Compound	Symmetry	System	Functional	Remark	Result
PbTi2O5	Pmmn	(100) surface, 5.6 Å film	HSE12s	-	computed band gap 4.17 eV
Ti3Mn8Al	P3m1	neutral Mn vacancy (site 1 of 4), 36-atom cell, from the pure elements	DFT-PBEsol	-	E_form 3.03 eV
SnGeBi₂Se₅ (010) surface	Cm	5.8 Å thick	rSCAN	doubtful: it includes the strain energy of another functional's geometry	surface energy γ 0.10 J/m^2
Ti₂ZrN₄	Cmcm	titanium-site antimony (Sb(Ti)), substitution level 1/12	DFT-PBEsol	-	N(E) within ~0.4 eV of E_F 0.076 states/eV per atom
Ti₂ScLiO₆	Pmc2₁	-	N12	doubtful	harmonic mean of the directional hole effective masses 2.158 m_0
AlGd₃O	C222	aluminum-site cobalt (Co(Al)), substitution level 1/6	DFT-PBEsol	-	a-axis length 6.676 Å; cell length b 6.671 Å; lattice parameter c 4.712 Å; average bond length at the dopant site (12 nearest neighbors) 3.290 Å; relative change in mean atomic volume -0.608 %
Ni₅Fe (010) surface	Cmmm	20.8 Å thick	DFT-HSE06	doubtful	work function 4.21 eV
PdMg₅	P4/mmm	-	SevenNet-0 (machine-learned potential)	-	bulk elastic modulus 48 GPa